Relaxed structures from a DFT study of these cases:
- an O vacancy with added N near the interface of HfO2/SiO2 on Si(001)
- an O vacancy near the interface of HfO2/SiO2 on Si(001)

They can include metastable forms and reference structures, such as a clean host or a free molecule. Learned potentials proposed many of the starting structures, and made any amorphous part.

A periodic cell (H4Hf33NO129Si122, charge +1), relaxed in HSE06:
289
Lattice="10.8885 0 0 0 10.8885 0 1.0762 -0.3654 37.9438" pbc="T T T"
O 2.816 2.7 0.176
O 8.271 8.095 0.23
Si 3.996 3.819 0.294
Si 9.424 9.237 0.267
Si 1.554 1.7 0.415
Si 1.959 7.019 0.368
Si 4.051 9.365 0.416
Si 7.159 6.946 0.49
Si 7.468 1.768 0.573
Si 9.128 3.543 0.616
Si 0.194 8.107 1.54
Si 2.775 0.022 1.615
Si 8.434 -0.017 1.712
Si 5.627 2.743 1.659
Si 2.979 5.429 1.712
Si 5.577 8.161 1.728
Si 10.939 2.725 1.846
Si 8.254 5.353 1.795
Si 4.216 1.343 2.972
Si 9.731 6.758 2.988
Si 1.473 9.498 2.989
Si 6.973 9.535 3.03
Si 1.506 4.123 3.054
Si 4.287 6.774 3.116
Si 9.729 1.261 3.186
Si 6.872 4.073 3.154
Si 8.335 8.123 4.346
Si 5.567 -0.016 4.367
Si 2.864 2.701 4.359
Si 8.291 2.67 4.426
Si 0.153 5.446 4.423
Si 2.851 8.155 4.37
Si 5.582 5.436 4.521
Si 0.195 10.798 4.482
Si 4.219 9.506 5.747
Si 1.542 1.337 5.773
Si 6.914 1.325 5.758
Si 4.184 4.047 5.774
Si 9.674 4.05 5.761
Si 1.501 6.808 5.756
Si 6.997 6.795 5.795
Si 9.651 9.463 5.763
Si 2.878 -0.023 7.141
Si 8.291 -0.036 7.09
Si 5.559 2.687 7.103
Si 11.036 2.688 7.12
Si 2.843 5.432 7.101
Si 10.994 8.111 7.113
Si 5.6 8.16 7.116
Si 8.319 5.388 7.151
Si 4.236 6.762 8.448
Si 1.453 9.483 8.435
Si 9.641 1.321 8.461
Si 4.237 1.354 8.498
Si 6.928 4.001 8.48
Si 1.499 4.082 8.466
Si 9.66 6.764 8.508
Si 6.951 9.53 8.487
Si 2.835 8.128 9.749
Si 10.971 -0.069 9.803
Si 2.879 2.75 9.821
Si 5.58 5.379 9.814
Si 11.018 5.399 9.846
Si 8.282 8.14 9.842
Si 5.62 0.021 9.852
Si 8.258 2.621 9.868
Si 1.465 1.347 11.039
Si 4.171 9.539 11.05
Si 9.608 4.04 11.157
Si 1.529 6.768 11.157
Si 6.895 6.772 11.164
Si 9.611 9.488 11.243
Si 4.269 4.054 11.252
Si 6.947 1.28 11.37
Si 2.891 0.082 12.36
Si 10.927 2.57 12.404
Si 5.377 8.088 12.397
Si 8.287 5.45 12.525
Si 11.119 8.197 12.492
Si 2.869 5.434 12.555
Si 5.644 2.764 12.714
Si 8.208 10.648 12.785
Si 1.476 3.916 13.641
Si 1.58 9.643 13.73
Si 9.861 6.702 13.789
Si 4.231 1.276 13.896
Si 9.642 1.263 13.935
Si 4.062 6.911 13.98
Si 6.593 9.153 14.04
Si 6.993 4.25 14.081
Si 2.581 2.452 15.043
Si 10.978 5.086 15.038
N 6.964 7.67 15.082
Si 0.46 0.2 15.171
Si 8.667 2.975 15.196
Si 5.925 6.172 15.166
Si 3.149 8.776 15.202
Si 4.971 10.349 15.219
Si 8.577 7.584 15.511
O 1.492 1.381 15.624
O 9.811 4.083 15.634
H 0.844 5.763 16.111
O 3.088 3.303 16.322
O 8.213 2.186 16.547
H 5.37 -0.159 16.601
O 11.113 10.237 16.556
O 5.562 5.875 16.733
O 2.402 8.665 16.681
O 8.958 7.846 17.03
Si 1.263 9.453 17.553
O 6.662 3.768 17.778
Si 2.751 3.468 17.899
Si 7.947 2.807 18.026
Si 5.528 4.89 18.027
O 1.224 4.033 18.082
O 10.248 5.918 18.084
Si 9.909 7.463 18.34
O 11.235 8.365 18.323
O 4.007 4.407 18.355
O 9.366 3.489 18.469
O 2.868 2.044 18.633
O 1.997 10.437 18.596
Si 10.661 4.471 18.71
O 7.43 1.679 19.036
O 6.057 5.689 19.317
Si 2.169 0.886 19.518
O 9.054 7.714 19.695
O 0.676 1.414 19.901
O 6.76 10.15 19.977
O 9.221 0.387 20.338
Si 7.606 0.634 20.26
O 10.832 4.689 20.278
Si 6.45 5.259 20.832
O 3.016 0.618 20.853
Si 10.472 1.116 21.037
O 7.888 4.588 21.078
Si 9.24 8.024 21.29
Hf 6.059 8.872 21.31
O 5.325 4.233 21.418
O 6.448 6.722 21.543
O 10.405 8.999 21.599
O 7.19 1.226 21.687
O 3.288 5.809 21.665
O 10.077 2.462 21.917
Hf 9.76 4.504 21.874
O 4.22 8.269 21.852
O 9.374 6.62 22.131
O 1.619 7.772 22.123
O 7.903 8.621 22.08
O 2.921 3.187 22.159
Si 3.935 4.423 22.195
O 11.097 0.327 22.306
Si 3.074 7.246 22.361
O 5.459 10.312 22.589
Hf 3.202 1.085 22.78
Hf 0.757 9.286 23.123
O 11.326 4.853 23.169
O 2.651 10.008 23.274
Hf 7.612 6.686 23.378
Hf 6.639 0.883 23.565
O 4.95 1.978 23.589
O 1.639 1.864 23.709
O 3.882 4.652 23.846
O 6.513 5.05 23.833
Hf 10.487 1.581 23.951
O 8.459 2.028 24.033
O 8.898 4.902 23.968
O 3.395 7.267 24.034
O 5.919 7.654 24.079
Hf 4.486 9.244 24.149
Hf 1.893 3.872 24.191
O 11.516 7.868 24.646
Hf 10.467 6.08 24.749
O 10.688 10.646 24.722
O 8.777 7.488 24.815
O 6.266 10.189 24.91
Hf 7.539 3.647 25.038
Hf 5.078 5.953 25.004
O 3.758 0.365 25.073
O 11.053 3.094 25.259
O 1.417 5.523 25.469
O 6.62 1.71 25.553
Hf 4.579 2.22 25.729
O 2.758 3.043 25.896
O 5.619 4.041 25.934
Hf 2.195 7.355 26.018
O 3.746 8.812 26.037
O 6.742 6.289 26.334
O 3.79 6.064 26.513
O 8.649 9.8 26.536
O 9.831 6.026 26.622
Hf 6.865 -0.222 26.781
Hf 8.336 7.611 26.812
Hf 10.566 10.465 26.789
O 1.495 0.805 26.853
O 8.019 3.782 26.931
O 1.312 9.149 26.877
Hf 3.053 10.502 26.928
O 9.963 1.49 27.046
Hf 0.966 2.74 27.169
O 4.726 0.921 27.36
O 6.545 8.842 27.576
Hf 6.542 4.943 27.912
O 10 7.954 28.045
O 1.978 6.933 28.072
O 7.295 1.16 28.203
O 10.418 3.936 28.213
O 2.272 3.805 28.323
Hf 8.905 2.52 28.396
O 4.939 3.697 28.464
Hf 3.404 5.491 28.498
O 8.054 6.195 28.559
Hf 9.986 5.875 28.764
O 5.243 6.416 28.851
O 2.797 9.746 28.883
O 10.655 10.354 28.863
Hf 0.858 8.532 28.984
Hf 5.622 1.905 29.214
O 0.943 1.887 29.358
O 7.321 3.482 29.422
Hf 5.787 8.355 29.401
O 5.429 10.503 29.655
O 3.754 1.531 29.904
O 11.101 6.95 30.12
Hf 2.374 2.989 30.206
O 9.294 1.891 30.282
O 2.917 5.123 30.378
O 7.393 8.22 30.385
Hf 3.637 10.391 30.534
Hf 10.913 0.501 30.587
O 9.558 4.665 30.766
O 4.434 8.504 30.908
O 0.912 9.375 30.889
O 5.871 2.508 31.256
Hf 7.947 3.254 31.412
O 1.959 0.863 31.603
O 1.079 3.704 31.666
Si 7.728 8.413 31.95
Si 10.6 4.51 31.979
O 3.524 3.401 32.063
O 7.081 4.93 32.094
Hf 11.173 7.877 32.145
O 9.186 7.849 32.203
O 9.895 0.103 32.277
O 2.412 7.231 32.265
O 7.482 9.958 32.324
Si 4.838 2.608 32.517
Hf 2.534 5.204 32.457
O 7.834 1.714 32.639
O 11.257 5.826 32.624
O 3.22 9.852 32.706
O 6.522 7.597 32.768
Si 8.428 0.253 32.926
O 4.255 1.129 32.882
O 4.739 5.965 32.947
Si 2.747 0.484 32.995
Hf 4.068 7.969 32.971
O 9.789 3.6 33.088
Si 6.386 5.949 33.098
O 5.424 3.312 33.865
O 11.182 8.714 33.946
O 1.914 0.784 34.307
O 2.445 5.21 34.418
O 8.274 0.067 34.549
O 7.183 5.838 34.516
Si 9.986 3.434 34.746
O 3.425 7.62 34.828
O 11.507 2.881 35.102
O 8.796 2.499 35.269
O 9.625 4.899 35.307
O 9.256 7.447 35.263
Si 1.946 1.941 35.449
O 3.48 2.51 35.351
Si 5.102 2.775 35.382
Si 2.446 6.457 35.437
Si 10.748 8.126 35.37
O 6.199 1.561 35.515
Si 8.476 6.048 35.482
Si 7.811 1.237 35.555
O 11.831 6.987 35.737
O 5.413 3.762 36.646
O 10.776 9.194 36.627
O 1.843 1.235 36.906
O 2.851 5.872 36.903
O 7.838 5.978 36.975
O 8.128 0.776 37.062
H 10.684 3.597 37.23
H 5.772 9.574 37.15
O 4.034 7.875 37.907

A periodic cell (H4Hf33NO129Si122, net moment 1 μB), relaxed in HSE06:
289
Lattice="10.8885 0 0 0 10.8885 0 1.0762 -0.3654 37.9438" pbc="T T T"
O 2.861 2.72 0.163
O 8.322 8.112 0.217
Si 4.037 3.844 0.291
Si 9.468 9.261 0.264
Si 1.6 1.724 0.424
Si 2.009 7.049 0.37
Si 4.106 9.388 0.425
Si 7.204 6.971 0.498
Si 7.513 1.794 0.576
Si 9.179 3.57 0.62
Si 0.247 8.143 1.54
Si 2.83 0.049 1.621
Si 8.488 0.013 1.711
Si 5.677 2.775 1.658
Si 3.03 5.459 1.712
Si 5.635 8.192 1.744
Si 8.308 5.382 1.799
Si 0.105 2.757 1.855
Si 4.275 1.374 2.977
Si 9.789 6.791 2.991
Si 1.531 9.525 2.997
Si 7.038 9.569 3.042
Si 1.564 4.156 3.063
Si 4.344 6.797 3.122
Si 9.786 1.287 3.189
Si 6.928 4.1 3.157
Si 5.634 0.023 4.377
Si 2.93 2.737 4.369
Si 8.352 2.701 4.431
Si 0.217 5.486 4.432
Si 2.915 8.183 4.378
Si 8.408 8.163 4.359
Si 5.645 5.462 4.529
Si 0.259 10.83 4.488
Si 1.609 1.369 5.776
Si 6.983 1.359 5.773
Si 4.252 4.077 5.795
Si 9.735 4.087 5.761
Si 1.571 6.841 5.773
Si 7.061 6.833 5.79
Si 4.288 9.537 5.751
Si 9.736 9.493 5.787
Si 2.954 0.014 7.144
Si 8.364 -0.006 7.103
Si 0.215 2.724 7.117
Si 5.638 2.725 7.128
Si 8.393 5.445 7.146
Si 2.911 5.468 7.124
Si 5.666 8.186 7.122
Si 0.207 8.154 7.152
Si 4.314 1.373 8.51
Si 9.72 1.36 8.461
Si 1.561 4.109 8.476
Si 7.001 4.08 8.48
Si 4.3 6.805 8.475
Si 9.742 6.802 8.52
Si 1.573 9.527 8.481
Si 7.029 9.541 8.489
Si 11.061 -0.022 9.811
Si 8.349 2.708 9.836
Si 2.952 2.778 9.822
Si 5.65 5.441 9.845
Si 2.958 8.18 9.835
Si 5.694 0.017 9.854
Si 11.094 5.436 9.866
Si 8.369 8.173 9.862
Si 1.562 1.375 11.062
Si 9.682 4.083 11.185
Si 1.586 6.818 11.181
Si 6.99 6.811 11.203
Si 4.356 9.528 11.186
Si 9.71 9.538 11.243
Si 7.028 1.356 11.262
Si 4.315 4.098 11.251
Si 2.972 0.082 12.394
Si 11.055 2.647 12.425
Si 11.121 8.173 12.545
Si 5.678 2.725 12.635
Si 2.955 5.512 12.573
Si 8.337 5.468 12.574
Si 5.685 8.165 12.625
Si 8.331 -0.04 12.671
Si 1.529 4.04 13.684
Si 1.672 9.598 13.728
Si 4.288 1.308 13.917
Si 9.778 1.314 13.918
Si 9.749 6.826 13.896
Si 7.004 4.126 14
Si 4.238 6.907 14.013
Si 7.016 9.463 14.118
Si 10.934 5.184 15.048
Si 2.624 2.519 15.052
Si 0.562 0.172 15.156
Si 8.711 2.973 15.17
Si 3.29 8.766 15.198
Si 5.116 10.388 15.209
Si 5.832 5.77 15.333
Si 8.284 7.849 15.488
O 1.563 1.391 15.563
O 9.835 4.087 15.626
N 7.071 6.78 15.653
H 0.832 5.793 16.141
O 3.025 3.327 16.398
O 8.166 2.209 16.505
H 5.39 -0.075 16.611
O 11.242 10.249 16.565
O 5.04 5.364 16.703
O 2.524 8.658 16.672
O 9.009 8.157 16.941
Si 1.327 9.363 17.535
Si 2.571 3.386 17.948
O 6.458 3.556 17.89
Si 7.85 2.742 18
O 10.06 5.942 17.985
O 1.055 3.989 18.075
Si 5.286 4.646 18.115
Si 9.835 7.533 18.193
O 11.285 8.249 18.242
O 9.209 3.512 18.474
O 2.653 1.901 18.551
O 3.807 4.197 18.639
Si 10.494 4.518 18.639
O 2.008 10.263 18.692
O 7.464 1.527 18.967
O 5.918 5.572 19.287
Si 2.071 0.766 19.518
O 9.048 7.771 19.621
O 11.449 1.255 19.883
O 6.658 10.1 19.972
Si 7.527 0.568 20.25
O 10.703 4.749 20.212
O 9.119 0.271 20.448
Si 6.365 5.203 20.8
O 2.936 0.618 20.867
Si 10.387 1.04 21.053
O 7.808 4.555 21.086
Si 9.199 8.003 21.22
Hf 5.99 8.816 21.29
O 5.266 4.18 21.444
O 6.361 6.677 21.497
O 7.066 1.23 21.639
O 10.349 8.966 21.629
O 3.241 5.786 21.675
Hf 9.701 4.479 21.823
O 10.031 2.428 21.889
O 4.148 8.254 21.888
O 7.844 8.569 22.025
O 9.311 6.59 22.066
O 2.84 3.176 22.181
Si 3.876 4.395 22.201
O 1.552 7.731 22.156
O 11.042 0.299 22.338
Si 3.011 7.215 22.376
O 5.417 10.276 22.578
Hf 3.13 1.063 22.78
O 11.266 4.822 23.15
Hf 0.696 9.26 23.137
Hf 7.568 6.651 23.317
O 2.593 9.985 23.285
Hf 6.573 0.869 23.526
O 4.885 1.958 23.576
O 1.578 1.843 23.726
O 6.462 5.03 23.831
Hf 10.43 1.567 23.948
O 3.832 4.626 23.855
O 8.845 4.885 23.943
O 8.4 2.007 24.003
O 3.343 7.235 24.049
O 5.875 7.627 24.047
Hf 4.441 9.214 24.125
Hf 1.835 3.853 24.179
Hf 10.415 6.054 24.726
O 11.453 7.851 24.665
O 10.634 10.637 24.738
O 8.716 7.456 24.779
O 6.213 10.176 24.897
Hf 7.492 3.629 25.018
Hf 5.036 5.94 24.995
O 3.706 0.355 25.073
O 10.996 3.084 25.263
O 6.569 1.698 25.529
O 1.366 5.507 25.455
Hf 4.53 2.21 25.711
O 2.707 3.028 25.895
O 5.578 4.029 25.938
Hf 2.149 7.337 26.012
O 3.702 8.795 26.026
O 6.689 6.289 26.336
O 3.746 6.046 26.512
O 8.605 9.784 26.521
O 9.778 6.015 26.604
Hf 6.823 -0.226 26.755
Hf 8.295 7.597 26.78
Hf 10.523 10.447 26.791
O 1.454 0.792 26.863
O 7.979 3.772 26.915
O 1.276 9.14 26.875
Hf 3.017 10.489 26.913
O 9.925 1.474 27.05
Hf 0.931 2.729 27.161
O 4.687 0.918 27.352
O 6.501 8.844 27.566
Hf 6.504 4.936 27.901
O 9.971 7.949 28.02
O 1.934 6.917 28.068
O 7.255 1.157 28.185
O 10.38 3.932 28.205
O 2.235 3.802 28.323
Hf 8.867 2.516 28.384
O 4.903 3.698 28.475
Hf 3.372 5.486 28.495
O 8.021 6.19 28.549
Hf 9.953 5.876 28.744
O 5.211 6.416 28.85
O 2.77 9.731 28.876
O 10.617 10.343 28.871
Hf 0.828 8.527 28.976
Hf 5.589 1.896 29.205
O 0.917 1.885 29.365
O 7.292 3.481 29.415
Hf 5.764 8.353 29.394
O 5.398 10.503 29.654
O 3.724 1.524 29.904
O 11.059 6.953 30.112
Hf 2.352 2.988 30.206
O 9.262 1.883 30.271
O 2.889 5.122 30.379
O 7.373 8.232 30.381
Hf 3.602 10.383 30.527
Hf 10.888 0.5 30.584
O 9.54 4.656 30.768
O 4.413 8.501 30.902
O 0.904 9.372 30.884
O 5.853 2.502 31.25
Hf 7.925 3.253 31.402
O 1.939 0.859 31.61
O 1.065 3.699 31.671
Si 7.714 8.422 31.945
Si 10.584 4.506 31.979
O 3.513 3.403 32.063
O 7.073 4.932 32.098
Hf 11.162 7.876 32.14
O 9.174 7.861 32.198
O 9.88 0.108 32.28
O 2.402 7.226 32.262
O 7.467 9.965 32.33
Si 4.827 2.606 32.516
Hf 2.519 5.201 32.461
O 7.82 1.721 32.64
O 11.245 5.825 32.617
O 3.208 9.852 32.704
O 6.513 7.601 32.765
Si 8.414 0.26 32.931
O 4.243 1.13 32.884
Si 2.736 0.484 32.998
O 4.736 5.967 32.955
Hf 4.06 7.968 32.963
O 9.786 3.601 33.097
Si 6.384 5.953 33.104
O 5.426 3.309 33.858
O 11.185 8.716 33.937
O 1.918 0.788 34.319
O 2.443 5.222 34.422
O 7.19 5.851 34.518
O 8.269 0.077 34.554
Si 9.993 3.442 34.753
O 3.422 7.636 34.821
O 11.514 2.886 35.105
O 3.488 2.525 35.348
O 8.802 2.509 35.274
O 9.631 4.91 35.309
O 9.264 7.461 35.258
Si 5.111 2.787 35.384
Si 2.451 6.471 35.441
Si 10.756 8.138 35.369
O 6.207 1.572 35.523
Si 1.957 1.949 35.459
Si 8.484 6.062 35.487
Si 7.818 1.248 35.568
O 11.834 6.995 35.737
O 5.435 3.786 36.633
O 10.801 9.216 36.615
O 1.871 1.252 36.918
O 2.876 5.903 36.905
O 7.859 6.003 36.984
O 8.152 0.792 37.071
H 10.734 3.624 37.233
H 5.826 9.599 37.159
O 4.098 7.893 37.899

A periodic cell (H4Hf33NO129Si122, net moment 1 μB), relaxed in HSE06:
289
Lattice="10.8885 0 0 0 10.8885 0 1.0762 -0.3654 37.9438" pbc="T T T"
O 2.813 2.701 0.162
O 8.27 8.095 0.213
Si 3.993 3.82 0.298
Si 9.421 9.239 0.269
Si 1.554 1.702 0.419
Si 1.957 7.022 0.373
Si 4.047 9.366 0.418
Si 7.157 6.949 0.493
Si 7.464 1.77 0.578
Si 9.124 3.545 0.619
Si 0.191 8.11 1.543
Si 2.773 0.023 1.618
Si 8.431 -0.015 1.713
Si 5.623 2.745 1.662
Si 2.976 5.432 1.714
Si 5.575 8.164 1.728
Si 10.937 2.728 1.846
Si 8.252 5.357 1.796
Si 4.213 1.346 2.976
Si 9.728 6.762 2.991
Si 1.47 9.501 2.993
Si 6.969 9.539 3.032
Si 1.502 4.127 3.057
Si 4.284 6.777 3.118
Si 9.726 1.264 3.187
Si 6.869 4.077 3.156
Si 8.332 8.129 4.348
Si 5.564 -0.012 4.371
Si 2.861 2.705 4.362
Si 8.288 2.674 4.428
Si 0.15 5.45 4.427
Si 2.849 8.158 4.373
Si 5.58 5.44 4.523
Si 0.19 10.801 4.485
Si 1.537 1.341 5.775
Si 6.91 1.33 5.762
Si 4.18 4.052 5.776
Si 9.67 4.055 5.764
Si 1.497 6.812 5.761
Si 6.994 6.803 5.795
Si 4.215 9.51 5.751
Si 9.646 9.468 5.767
Si 2.873 -0.019 7.143
Si 8.286 -0.031 7.095
Si 5.555 2.694 7.106
Si 11.032 2.691 7.123
Si 2.84 5.437 7.106
Si 10.989 8.115 7.118
Si 5.598 8.165 7.12
Si 8.316 5.398 7.151
Si 1.449 9.489 8.438
Si 9.636 1.326 8.465
Si 4.232 1.358 8.499
Si 6.924 4.015 8.479
Si 1.495 4.085 8.469
Si 4.233 6.768 8.452
Si 9.655 6.77 8.514
Si 6.947 9.534 8.493
Si 10.961 -0.07 9.807
Si 2.876 2.753 9.825
Si 5.58 5.39 9.822
Si 11.017 5.404 9.849
Si 2.831 8.133 9.75
Si 5.614 0.029 9.854
Si 8.256 2.64 9.862
Si 8.277 8.146 9.851
Si 1.455 1.35 11.039
Si 4.168 9.54 11.052
Si 9.598 4.056 11.162
Si 1.523 6.778 11.158
Si 6.891 6.779 11.18
Si 4.263 4.063 11.255
Si 9.61 9.489 11.258
Si 6.95 1.296 11.356
Si 2.876 0.077 12.359
Si 10.916 2.575 12.402
Si 5.379 8.106 12.41
Si 8.306 5.478 12.542
Si 11.087 8.157 12.51
Si 2.862 5.443 12.555
Si 5.646 2.771 12.707
Si 8.181 10.655 12.775
Si 1.459 3.93 13.636
Si 1.56 9.626 13.718
Si 4.226 1.276 13.881
Si 9.628 1.256 13.924
Si 9.803 6.756 13.87
Si 4.074 6.902 13.98
Si 6.997 4.259 14.071
Si 6.619 9.148 14.064
Si 2.569 2.452 15.016
Si 10.953 5.111 15.022
N 6.954 7.668 15.071
Si 0.449 0.191 15.159
Si 8.671 2.982 15.179
Si 5.964 6.193 15.159
Si 3.146 8.773 15.183
Si 4.968 10.349 15.197
Si 8.596 7.991 15.482
O 1.485 1.379 15.601
O 9.824 4.069 15.637
H 0.855 5.74 16.101
O 3.088 3.291 16.306
O 8.211 2.195 16.538
H 5.328 -0.146 16.589
O 11.124 10.254 16.566
O 5.574 5.864 16.725
O 2.404 8.661 16.673
O 8.916 7.85 17.076
Si 1.262 9.441 17.543
O 6.667 3.76 17.815
Si 2.76 3.459 17.877
Si 7.961 2.805 18.014
Si 5.533 4.889 18.012
O 1.236 4.02 18.089
O 10.267 5.92 18.096
O 4.014 4.395 18.347
Si 9.891 7.467 18.312
O 11.233 8.363 18.326
O 9.377 3.482 18.478
O 2.879 2.034 18.619
O 2.004 10.416 18.603
Si 10.672 4.472 18.694
O 7.461 1.666 19.03
O 6.042 5.69 19.319
Si 2.178 0.876 19.495
O 9.076 7.694 19.715
O 0.689 1.411 19.896
O 6.778 10.143 19.982
Si 7.624 0.63 20.253
O 10.842 4.671 20.275
O 9.236 0.371 20.36
O 3.024 0.621 20.841
Si 6.445 5.249 20.821
Si 10.492 1.11 21.031
O 7.888 4.591 21.09
Si 9.251 8.007 21.294
Hf 6.073 8.854 21.291
O 5.327 4.22 21.422
O 6.436 6.705 21.551
O 10.392 9.002 21.641
O 7.197 1.228 21.68
O 3.295 5.806 21.67
O 10.086 2.451 21.922
Hf 9.768 4.498 21.853
O 4.232 8.268 21.887
O 1.626 7.773 22.127
O 7.901 8.592 22.082
O 2.914 3.188 22.158
Si 3.938 4.417 22.192
O 9.393 6.61 22.154
O 11.135 0.33 22.302
Si 3.078 7.241 22.368
O 5.487 10.292 22.581
Hf 3.195 1.083 22.757
Hf 0.767 9.287 23.128
O 11.326 4.843 23.171
O 2.665 10.009 23.274
Hf 7.612 6.665 23.369
Hf 6.643 0.876 23.549
O 4.946 1.96 23.577
O 1.648 1.863 23.719
O 3.886 4.639 23.847
O 6.511 5.032 23.843
Hf 10.494 1.581 23.939
O 8.464 2.017 24.035
O 8.897 4.891 23.979
O 3.393 7.253 24.042
O 5.923 7.634 24.093
Hf 4.499 9.23 24.135
Hf 1.895 3.869 24.189
O 11.517 7.867 24.65
Hf 10.465 6.077 24.737
O 10.692 10.646 24.72
O 8.77 7.479 24.814
O 6.271 10.182 24.905
Hf 7.545 3.636 25.038
Hf 5.08 5.942 25.008
O 3.764 0.357 25.086
O 11.055 3.086 25.261
O 6.618 1.702 25.545
O 1.414 5.519 25.468
Hf 4.578 2.21 25.716
O 2.76 3.041 25.9
O 5.622 4.032 25.947
Hf 2.197 7.35 26.015
O 3.748 8.805 26.031
O 6.74 6.285 26.344
O 3.789 6.055 26.517
O 8.653 9.795 26.533
O 9.832 6.024 26.618
Hf 6.872 -0.222 26.77
Hf 8.337 7.604 26.806
Hf 10.571 10.461 26.785
O 1.499 0.8 26.857
O 8.021 3.776 26.935
O 1.315 9.146 26.878
Hf 3.06 10.497 26.923
O 9.967 1.484 27.051
Hf 0.969 2.735 27.164
O 4.728 0.927 27.364
O 6.544 8.848 27.575
Hf 6.543 4.938 27.914
O 10.003 7.951 28.043
O 1.979 6.929 28.072
O 7.295 1.157 28.2
O 10.421 3.932 28.212
O 2.271 3.804 28.325
Hf 8.908 2.516 28.396
O 4.937 3.705 28.483
Hf 3.407 5.488 28.5
O 8.059 6.188 28.561
Hf 9.991 5.873 28.756
O 5.244 6.42 28.854
O 2.803 9.739 28.884
O 10.657 10.35 28.863
Hf 0.861 8.529 28.982
Hf 5.622 1.902 29.212
O 0.944 1.884 29.362
O 7.323 3.476 29.423
Hf 5.785 8.357 29.398
O 5.43 10.507 29.662
O 3.753 1.529 29.906
O 11.101 6.947 30.119
Hf 2.375 2.988 30.206
O 9.295 1.885 30.282
O 2.913 5.123 30.38
O 7.392 8.221 30.382
Hf 3.636 10.39 30.536
Hf 10.913 0.497 30.586
O 9.559 4.659 30.765
O 4.436 8.505 30.91
O 0.914 9.371 30.888
O 5.871 2.504 31.257
Hf 7.947 3.251 31.412
O 1.959 0.858 31.604
O 1.08 3.699 31.668
Si 7.728 8.41 31.947
Si 10.6 4.505 31.979
O 3.524 3.399 32.063
O 7.08 4.928 32.091
Hf 11.174 7.874 32.145
O 9.186 7.844 32.196
O 9.896 0.099 32.278
O 2.412 7.228 32.264
O 7.484 9.954 32.325
Si 4.839 2.605 32.518
Hf 2.533 5.2 32.46
O 7.834 1.709 32.636
O 11.257 5.823 32.622
O 3.22 9.849 32.709
O 6.523 7.594 32.765
Si 8.429 0.25 32.928
O 4.255 1.126 32.88
O 4.739 5.963 32.946
Si 2.746 0.481 32.997
Hf 4.067 7.966 32.972
O 9.787 3.598 33.088
Si 6.386 5.945 33.097
O 5.424 3.31 33.864
O 11.177 8.715 33.942
O 1.912 0.782 34.307
O 2.447 5.21 34.418
O 8.273 0.066 34.55
O 7.183 5.835 34.513
Si 9.985 3.433 34.748
O 3.423 7.619 34.825
O 11.506 2.879 35.097
O 3.478 2.509 35.343
O 8.791 2.499 35.263
O 9.623 4.9 35.304
O 9.253 7.446 35.254
Si 5.101 2.775 35.385
Si 2.444 6.457 35.44
Si 10.744 8.128 35.37
O 6.197 1.559 35.51
Si 1.945 1.939 35.452
Si 8.474 6.048 35.484
Si 7.808 1.236 35.559
O 11.827 6.985 35.725
O 5.412 3.763 36.643
O 10.776 9.195 36.623
O 1.843 1.234 36.905
O 2.846 5.875 36.904
O 7.835 5.98 36.973
O 8.127 0.778 37.062
H 5.765 9.575 37.149
H 10.672 3.593 37.227
O 4.031 7.876 37.899
